DFT results

| crystal | system | functional | remark | enthalpy at 298 K relative to the separated reactants [kJ/mol] |
|---|---|---|---|---|
| reactant complex of the gas-phase ligand exchange TiCpCl3 + AlCl3 → TiCl4 + AlCpCl2 | singlet state | ωB97M-V//ωB97X-D3(BJ) | not checked against measurements | -75.9 |
| reactant-side complex (MoO$_2$Br$_2$ + Si(NH$_2$)$_4$ → MoO$_2$(NH$_2$)Br + SiBr(NH$_2$)$_3$, gas phase) | singlet; second reactant: a molecular model of an amino group; surface modeled: silicon nitride | ωB97M-V//ωB97X-D3(BJ) | not checked against measurements | -110.2 |
| precursor complex in the gas-phase ligand metathesis of HfH$_3$Cl with BH$_3$ giving HfH$_4$ and BH$_2$Cl | singlet state | PBE0-D3(BJ)//ωB97X-D3(BJ) | not checked against measurements | -255.7 |
| the reactant complex of the gas-phase ligand exchange IrHF5 + SiH4 → IrH2F4 + SiH3F | quartet | PW6B95-D3(BJ)//ωB97X-D3(BJ) | not checked against measurements; strong spin-orbit coupling is left out | -3.4 |
| reactant complex of the gas-phase protolysis YCp3 + N2H4 → Y(NH2NH)Cp2 + CpH | singlet state | PBE0-D3(BJ)//ωB97X-D3(BJ) | not checked against measurements | -80.1 |
| post-reaction complex of the ligand exchange In(CH$_3$)$_3$ + TiCl$_4$ → In(CH$_3$)$_2$Cl + Ti(CH$_3$)Cl$_3$ in the gas phase | singlet state | PBE0-D3(BJ)//ωB97X-D3(BJ) | not checked against measurements | -70.0 |
| product complex of the gas-phase ligand exchange Ir(EtCp)(CO)2 + Al(CH3)3 → Ir(CH3)(CO)2 + Al(EtCp)(CH3)2 | singlet state | PW6B95-D3(BJ)//ωB97X-D3(BJ) | not checked against measurements | -5.1 |
| WO$_2$Cl$_2$···GeH$_3$ pre-reaction complex for gas-phase abstraction leading to WO$_2$Cl + GeH$_3$Cl | total electron spin 1/2 | PW6B95-D3(BJ)//ωB97X-D3(BJ) | not checked against measurements; strong spin-orbit coupling is left out | -26.2 |
| reactant complex of the gas-phase oxidative addition MoCp(CO)(NO) + HBr → MoHCpBr(CO)(NO) | singlet state | PW6B95-D3(BJ)//ωB97X-D3(BJ) (ωB97X-V for some structures) | not checked against measurements | -78.0 |
| reactant-side complex in the gas-phase protolytic ligand exchange RhF$_6$ + CH$_3$C(O)OH → Rh(CH$_3$C(O)O)F$_5$ + HF | quartet PES | PW6B95-D3(BJ)//ωB97X-D3(BJ) | not checked against measurements | -106.3 |
| intermediate of the gas-phase ligand exchange Ta(N(CH3)2)5 + Al(CH3)3 → Ta(N(CH3)2)4(CH3) + Al(N(CH3)2)(CH3)2 | S = 0, new bonds formed and old bonds not yet broken | PW6B95-D3(BJ)//ωB97X-D3(BJ) | not checked against measurements | -91.1 |
| product complex of the gas-phase abstraction Ru(PhEt)(chd) + F → Ru(cyclo[CH2CHCHCHCHCH])(PhEt) + HF | doublet; PhEt: ethylbenzene, chd: 1,3-cyclohexadiene | ωB97M-V//ωB97X-D3(BJ) | not checked against measurements | -237.8 |
| an intermediate of the gas-phase protolysis GeCl(NH2)3 + NH3 → Ge(NH2)4 + HCl | singlet, whose only reacting bonds are the old H-N and the new Ge-N | ωB97M-V//ωB97X-D3(BJ) | not checked against measurements | 16.2 |
| an intermediate of the gas-phase ligand exchange BBr3 + AlI3 → BBr2I + AlBrI2 | singlet, with both the old and the new bonds | ωB97M-V//ωB97X-D3(BJ) | not checked against measurements | -21.9 |
| product complex of the gas-phase ligand exchange Sn(N(CH3)2)4 + Zn(C2H5)2 → Sn(N(CH3)2)3(C2H5) + Zn(N(CH3)2)(C2H5) | singlet state | r2SCAN-D4//ωB97X-D3(BJ) | not checked against measurements | -111.6 |
| the reactant complex of the gas-phase reaction Zr(N(CH3)2)4 + C6H5OH → Zr(OC6H5)(N(CH3)2)3 + HN(CH3)2 | singlet; second reactant: a molecular model of a phenolic hydroxyl; surface modeled: an oxidised carbon mask, or a resist | PBE0-D3(BJ)//ωB97X-D3(BJ) | not checked against measurements | -46.2 |